First-principles data

r2SCAN run on clean (100) surface of silicon with buckled dimers in a p(2×2) arrangement, one impact of a neutral 25 eV Kr atom, perpendicular impact, aimed 1.79 Å laterally from a surface Si atom at the very top and 0.84 Å from a deeper Si atom 1.4 Å beneath the top, 0 K slab (remark: not checked against measurements; not converged with the k-mesh; one trajectory, not a mean) finished: net impact-induced energy change after slab relaxation, counting departed species at rest and taking the unimpacted slab plus free projectile as zero = 2.16 eV
r2SCAN+rVV10 on r2SCAN geometries run on restructured a-Si₃N₄ with NH₂ and NH, one impact of a neutral 25 eV Cl atom, incidence along the surface normal, lateral distance 1.12 Å to the N atom 4.2 Å below the top and 0.41 Å to the Si atom 5.2 Å below the top, slab temperature 0 K (remark: not checked against measurements; one trajectory, not a mean; a learned potential made the glass) finished: permanent energy change from the Cl impact (relaxed slab with the Cl and any ejected species at rest, vs. untouched slab and free projectile) = -1.35 eV